First-principles data

- AuCuGa$_{2}$La (P4/nmm, no. 129), (1 1 0) face, 4.3 Å slab: DFT-HSE06 (remark: doubtful: it includes the strain energy of another functional's geometry) surface energy γ 1.11 J/m²
- Be2Si2P3As (C2), Ge substituting for Si, 1 in 16: DFT-PBEsol (remark: doubtful: the cell isn't fully relaxed) substitution energy 0.38 eV
- Ag$_{3}$F$_{7}$Mn (Cm, no. 8): DFT-r2SCAN (remark: doubtful: it includes the strain energy of another functional's geometry) ΔE$_{f}$ -1.88 eV/atom
- Zr3Ge2SiN8 (Imm2), neutral Ge vacancy, 28-atom cell: TM (remark: doubtful: the cell, or its vacuum, may be too small for this result) theoretical maximum bandgap in the neighbourhood of the Fermi energy 1.336 eV, theoretical ε(lowest unoccupied) − ε(highest occupied) 1.336 eV
- Zn2In3AlO8 (R-3m), Pb substituting for In, 1 in 6: DFT-HSE06 (remark: doubtful: it includes the strain energy of another functional's geometry) substitution energy 3.43 eV
- Ga$_{3}$O$_{2}$Sc$_{9}$ (P$\bar{3}$m1, no. 164), lead dopant on a gallium site (site 2 of 2), on 1 of 6 sublattice sites: DFT-r2SCAN density of states N(E) averaged over approximately E$_{F}$ ± 0.4 eV 0.866 states/eV per atom
- D019 Ir$_{3}$W (P6$_{3}$/mmc, no. 194), palladium dopant on an iridium site, on 1 of 18 sublattice sites: optPBE-vdW density of states N(E) averaged over approximately E$_{F}$ ± 0.4 eV 0.655 states/eV per atom
- orthorhombic CuLa$_{2}$O$_{4}$, phosphorus dopant on an oxygen site (6-fold site), on 1 of 16 sublattice sites: DFT-r2SCAN substitution energy 5.10 eV